Computed values

compound, case, theory, remark, "log10 of the equilibrium fractional coverage by the intact molecule, ignoring reactions (250 °C)"
amorphous SiO2 with 4.1×10¹⁴ OH/cm², "bis(2,4-dimethylpentadienyl)ruthenium adsorbed on a full inhibitor layer of bis(dimethylamino)dimethylsilane (bound by SiMe2(NMe2)2 + H* → SiC4H12N* + C2H7N; 2.1 per nm²), cell footprint 1.45 nm², gas pressure set to 10 Pa", transition-state theory on optB88-vdW//r2SCAN+rVV10, not checked against measurements; one patch of a glass that a learned potential made; the slab has a lower form; with estimated vibrations, -4.3
a-Si3N4 with 4.3 NH2/nm² and 4.3 NH/nm², "(1-ethyl-1,4-cyclohexadiene)(ethylbenzene)ruthenium adsorbed on a full inhibitor layer of acetylacetone (enol) (bound by Hacac + NH2* → C5H7O2* + NH3; 3.4 per nm²), cell footprint 1.16 nm², gas pressure set to 10 Pa", transition-state theory on r2SCAN+rVV10, not checked against measurements; crowded by its periodic images; one patch of a glass that a learned potential made; the slab has a lower form; with estimated vibrations, -7.4